{"compound": "Al1 Cu1 Se4 Zn2", "space_group": "I-42m", "method": "Boltzmann equation in r²SCAN+rVV10", "fraction of the phonon thermal conductivity carried by interband tunneling at 300 K (r2SCAN BTE) [%]": 1.41, "max/min LTC anisotropy at 300 K (DFT-r2SCAN + BTE)": 1.05, "smallest principal value of the lattice thermal conductivity tensor at 300 K from the Boltzmann transport equation with r²SCAN [W/m·K]": 9.35, "average relative linewidth ⟨Γ/ω⟩ at 300 K from the r2SCAN phonon Boltzmann equation [%]": 1.26, "direction-averaged lattice thermal conductivity κL at 300 K from dispersion-corrected r2SCAN [W/m·K]": 9.5}
{"compound": "TaNb12In3", "space_group": "Fm-3", "system": "(211) surface", "method": "r²SCAN", "work function Φ [eV]": 3.98}